DFT results

[rev-vdW-DF2] 6-layer stack of InSe in AbbA BccB CaaC AbbA BccB CaaC stacking, stacking order: bottom → top, anions: uppercase (remark: not checked against measurements; sensitive to the choice of valence shells): interlayer binding energy per interface = 15.87 meV Å⁻²
[B3LYP-D4/C-PCM] first transition state in the aqueous cleavage of the Sn-O bond of SnF3-OSi(OH)3 (a cluster model of a silicate of Sn) by HF with H3O⁺, 3 further explicit waters, etchant at 1 mol/L, its parts already together, a path on which the metal first binds the new group; at this point: Sn-F forms and H transfer: r(Sn–O_leaving) = 1.989 Å, imaginary frequency magnitude = 107 cm-1, forming Sn–F bond distance = 2.280 Å, angle of the bond being formed to the leaving-group bond = 89 degrees
[r2SCAN+rVV10 on rev-vdW-DF2 geometries] adsorbate-free Co(0001) surface, ordered monolayer of the phosphonic acid C12H24F3O3P (R-PO(OH)2 → RPO3H* + ½ H2, R = 12,12,12-trifluorododecyl), packing density 3.81 molecules/nm², 1 per supercell (remark: this kind of calculation missed its lab check; such changes were mostly too negative): work function shift ΔΦ on coating = -0.24 eV
[LAK with a full core hole on r2SCAN geometries] amorphous In-Ga-O with In:Ga = 2:1, O atom (neighbours Ga at 1.83 Å (which has 5 O), In at 2.03 Å (5 O), In at 2.14 Å (5 O)), defect-free, melt-quenched sample 4, broadened by 1 eV, energy scale aligned to the experimental peak of ZnO (remark: such values missed their lab check; a learned potential made the glass): oxygen K-edge XAS onset (0.25 Mb cross-section threshold) = 532.00 eV, O K-edge absorption centroid position in the 528–548 eV window = 538.56 eV, O K-edge XANES peak energy (peak 1 of 4) = 534.4 eV, energy of the 2nd of 4 peaks in the O K-edge XANES = 537.1 eV, O K-edge XANES peak position (peak 3 of 4) = 540.5 eV, O K-edge NEXAFS peak position (4th of 4) = 547.0 eV
[r2SCAN+rVV10//rev-vdW-DF2] HCOOH adsorbed on Mo(110) already carrying 1.7 (CH3)3CN adsorbates per square nanometre, supercell area of 1.75 nm² (remark: the same calculation in rev-vdW-DF2 missed its lab check on clean surfaces): adsorption energy, with more negative values meaning stronger binding = -1.98 eV
[optB86b-vdW on r2SCAN geometries] ZrSi2 (Cmcm), Fe migration by the vacancy mechanism, on Zr's site, paired with a vacancy of Zr, axes c < a < b (remark: the same calculation in r2SCAN missed its lab check; may not be converged with the cell's size): Q at fixed vacancy concentration = 2.80 eV
[r2SCAN ΔSCF on r2SCAN+rVV10 geometries] clean (010)-oriented NiSi surface (Pnma convention, b shorter than a and c), surface Si atom (bonded to 4 Ni and Si, and to N of the adsorbate; 0.1 Å above the adsorbate-free surface's top heavy atom) beside intact adsorbed SiH3(NEt2), areal coverage of 0.89 per square nanometer (remark: its lab check passed, but had no case like this; the thin slab distorts; the surface is metastable, as it has a lower form): EB(Si 2p3/2) (EF = 0, calibrated to one experimental line) = 100.21 eV, Si 2p3/2 relative binding energy (substrate line set to zero) = 0.64 eV, ΔBE_initial(Si 2p3/2) vs. substrate peak = 0.61 eV, screening component of the substrate-referenced silicon 2p3/2 binding-energy shift = 0.03 eV
[r2SCAN with half a core hole] amorphous indium gallium zinc oxide with an atomic ratio of In:Ga:Zn = 1:1:4, O atom (neighbours Ga at 1.88 Å (which has 4 O), Zn at 1.95 Å (4 O), In at 2.16 Å (6 O)), defect-free, melt-quenched sample 6, broadened by 1 eV, energy scale aligned to the experimental peak of ZnO (remark: such values missed their lab check; a learned potential made the glass): oxygen K-edge XAS onset (0.25 Mb cross-section threshold) = 531.70 eV, O K-edge absorption centroid position in the 528–548 eV window = 538.64 eV, O K-edge XANES peak energy (peak 1 of 3) = 533.5 eV, energy of the 2nd of 3 peaks in the O K-edge XANES = 534.9 eV, O K-edge XANES peak position (peak 3 of 3) = 538.1 eV
[rev-vdW-DF2] the reaction Ru(EtCp)2* → Ru(EtCp)* + (EtCp)* on Al-terminated RuAl(100) precovered with 2.5 CH3 per nm², 1.61 nm² cell (remark: the saddle has no imaginary mode on a rigid slab; DFT didn't follow the whole path): breaking Ru-C bond distance at the TS = 2.81 Å, q_ads(TS), net Bader charge = -1.48 e, zero-point energy contribution to the forward activation barrier = -0.15 eV
[r2SCAN-D4//ωB97X-D3(BJ)] ligand-exchange intermediate for TaH(CH3O)4(g) + BH3(g) → TaH2(CH3O)3(g) + BH2OCH3(g), singlet state, after bond formation but before bond cleavage (remark: not checked against measurements): enthalpy minus the summed enthalpies of the isolated reactants, all at 298 K = -136.0 kJ mol⁻¹
[PBEsol on HSE06 geometries] silicon-I, complex formed by Mn at an interstitial site and a substitutional Au impurity, charge +1, spin 3/2, about C3v symmetry, nucleus: Mn with 9 Si at 2.51 to 2.77 Å and 1 Au at 2.57 Å, part of the defect and with the most spin (remark: transition-metal guests' couplings missed their lab check; may be spin-contaminated; sensitive to the k-mesh; the orbital term is left out, and may be large): ⁵⁵Mn Fermi contact parameter = -23.0 MHz, ⁵⁵Mn anisotropic hyperfine coupling b (A∥ = a + 2b) = -10.3 MHz
[rev-vdW-DF2 with spin-orbit coupling] a bilayer of α-In2Se3-type Ga2Te3 (fourfold side up) on α-In2Se3-type Ga2Te3 (fourfold side down) in AbBcA BcAaB stacking, sites lettered from the bottom, anions in capitals (remark: not checked against measurements; rough, as the gap is nearly or fully closed; a layer's own planes slip at some shifts, so it may keep its form only by symmetry): vacuum-aligned VBM at Γ (upper-side vacuum) = -4.454 eV, projected weight of the highest-energy valence band state on layer 1 from the bottom = 50 %, projected weight of the highest-energy valence band state on layer 2 from the bottom = 50 %, conduction band edge at a fraction 0.83 of the Γ→M path, referenced to the vacuum level above the slab = -4.493 eV, layer-projected weight of the conduction band minimum (CBM) on layer 1 from the bottom = 50 %, layer-projected weight of the conduction band minimum (CBM) on layer 2 from the bottom = 50 %
[optB88-vdW on rev-vdW-DF2 geometries] Ge(111), with one H on each top Ge atom, ordered monolayer of the alkyne C10H18 (Ge-H* + R-C≡CH → Ge-CH=CHR*, R = octyl) (remark: this kind of calculation missed its lab check): more stable of the coverages 3.61 and 4.81 by energy per molecule = 4.81 molecules/nm²
[r2SCAN ΔSCF] amorphous InGaZnO4 of low density (5.24 g/cm³), Zn atom (neighbours O at 1.84, 1.90, 2.04 and 2.16 Å; nearest metal In at 3.00 Å; 3.02 Å from the defect) at interstitial H (charge +1; as a hydroxyl; nearest metals Zn at 2.5 Å, In at 2.7 Å, Zn at 3.0 Å, Zn at 3.1 Å and Ga at 3.4 Å) (remark: not checked against measurements; a learned potential made the glass; includes a lasting rearrangement of the glass; without the cell's charged background, about 0.2 eV higher per unit of positive charge): Zn 2p core-level binding energy shift relative to the Zn average in the defect-free film = -0.16 eV
[HSE06 ΔSCF on r2SCAN geometries] zinc-blende gallium(III) arsenide, complex formed by Si on the Ga site and S on the As site, charge 0, atom: Ga with 1 S at 2.35 Å and 3 As at 2.43 to 2.45 Å, 2.3 Å from the defect (remark: such values missed their lab check, which had only other elements; one k-point can split like atoms by about 0.3 eV): binding-energy shift of the Ga 2p photoemission peak from its position in the defect-free material = 0.23 eV
[r2SCAN] amorphous In-Ga-O with In:Ga = 3:1, Ga atom (bonded to 4 O; 3.39 Å from the defect) at an O vacancy with one H 3.7 Å away (charge -1; as H on metal; the missing O was bonded to 2 In and 1 Ga; the metals nearest to the vacant site are In at 2.0 Å, In at 2.0 Å, In at 3.4 Å, In at 3.4 Å and In at 3.5 Å) (remark: not checked against measurements; a learned potential made the glass; metals trap two of the electrons, and in HSE06 such forms are almost never as stable as charge +1; without the cell's charged background, about 0.2 eV higher per unit of positive charge; with the core hole its sign may differ): initial-state gallium 1s core-electron binding energy minus its mean value in the film without defects = -0.36 eV, initial-state Ga 1s core-level binding energy shift relative to the same atom in the defect-free structure = -0.28 eV
[r2SCAN] zinc-blende ZnS (F-43m), H at an interstitial site, spin magnetic moments of 1 and 0 μB in charge states 0 and -1, respectively (remark: one charge is never the lowest (negative U); such values missed their lab check): free-to-bound emission linewidth at 0 K (electron capture in charge state 0) = 0.25 eV, photoluminescence linewidth at 0 K for recombination of a valence-band hole with the defect in charge state -1 = 0.22 eV
[RPBE on r2SCAN geometries] hexagonal tantalum mononitride (P-62m), Mo diffusion via vacancies, on the Ta sublattice, in a pair with one Ta vacancy (remark: not checked against measurements; activation energies built on it missed their lab check): Em in the (001) plane = 4.17 eV, upper bound on the barrier to 3D long-range migration, Em = 5.17 eV, highest transition-state energy among the impurity hops, referenced to the ground-state impurity–vacancy complex = 3.51 eV
[PBEsol] α-cristobalite SiO2(101) with 4.9 single silanols per nm², band of the symmetric C-H stretch of CH3 bonded to N (one mode per cell) at the reacting site after the step O-HfCl3* + MeNH2 → O-HfCl2(NHMe)* + HCl (earlier: HfCl4 binds at O-H and loses Cl as HCl), 1.6 nm² cell (remark: not checked against measurements; another conformer than in r2SCAN+rVV10; the product may have lower forms; rough, from few k-points): in-plane infrared intensity Ix + Iy per cell = 72 km/mol
[r2SCAN on r2SCAN+rVV10 geometries] bare Cu(111), surface Cu atom (bonded to 9 Cu, and to I of the adsorbate; level with the adsorbate-free surface's top heavy atom; one of 9 alike) beside reacted SbI3 (split into Sb (on Cu) and 3 × I (on Cu)), coverage 1.14 per nm² (remark: other products may be lower): ground-state Bader charge of Cu = 0.07 e, Bader charge on core-ionised Cu, counting the hole's positive charge = 0.58 e
[HSE06] wurtzite aluminum nitride, Be on the Al site, charge 0, spin 1/2, about C3v symmetry, nucleus: N with 3 Al at 1.88 to 1.89 Å, with the most spin: ¹⁴N Fermi contact hyperfine constant = 22.6 MHz, ¹⁴N anisotropic hyperfine constant b (A∥ = a + 2b) = 35.4 MHz, ¹⁴N nuclear quadrupole coupling constant = 5.68 MHz, EFG asymmetry (Vxx − Vyy)/Vzz = 0.00, integrated spin magnetization in the atom's Voronoi volume = 0.766 electrons, s-projected spin magnetization within the atom's PAW sphere = 0.018 electrons
[RPBE + transition-state theory with a kT/h prefactor] Si_2O≡Si dangling bond near the Si(001)/HfO2 interface, 0.4 Å into the Si from interface 1, the upper (001) face of Si against HfO2, total charge 0, reaction: Si-H + H′2 → Si-H′ + HH′ (remark: one path at one site in one model; the same calculation in HSE06 missed its lab check): log10(kf/s⁻¹) with zero-point energy correction at 125 °C = -11.4, log10(kf/s⁻¹) with zero-point energy correction at 400 °C = -1.3
[rev-vdW-DF2//r2SCAN+rVV10] clean (111) surface of Ir, reaction Ru(EtCp)2 → C14H17Ru* + H* (dissociative adsorption), 1.02 nm² supercell (remark: r2SCAN+rVV10 missed its lab check on barriers; a lower path may exist; other bonds change too; the product has a lower form): Ea,rev = 0.61 eV
[LAK on r2SCAN geometries] amorphous Ga-Zn-O with Ga:Zn = 1:2, Zn atom (with a share of the trapped electrons; neighbours O at 1.96 and 1.96 Å; nearest metal Zn at 2.37 Å; 4.57 Å from the defect) at interstitial H (charge -1; as a hydroxyl; nearest metals Zn at 2.4 Å, Zn at 2.4 Å, Ga at 2.5 Å, Zn at 2.9 Å and Zn at 3.1 Å) (remark: such values missed their lab check; a learned potential made the glass; metals trap two of the electrons, and in HSE06 such forms are almost never as stable as charge +1; includes a lasting rearrangement of the glass): ⁶⁷Zn quadrupolar coupling constant C_Q = 44.4 MHz, electric-field-gradient (EFG) asymmetry η = 0.44